Q: What does PET-MAD, by classical dynamics give for NaAlF4 (C2/m) (element: Na, temperature: 600, vacancies: 2) (remark: an upper limit)?
A: The log10 of Na's tracer diffusion coefficient (or its upper limit) at 600 K with 2% of its sites empty, in dynamics under a universal potential is -5.45 cm²/s and the log10 of Na's ionic conductivity (or its upper limit) at 600 K with 2% of its sites empty, in dynamics under a universal potential is -0.87 S/cm.

Task: estimate the PET-MAD, by classical dynamics result for CsNa₂PO₄ (Cmcm) (element: Na, temperature: 600, vacancies: 2) (remark: an upper limit).
Answer: log10 of Na's tracer diffusion coefficient (or its upper limit) at 600 K with 2% of its sites empty, in dynamics under a universal potential -7.21 cm²/s and log10 of Na's ionic conductivity (or its upper limit) at 600 K with 2% of its sites empty, in dynamics under a universal potential -2.54 S/cm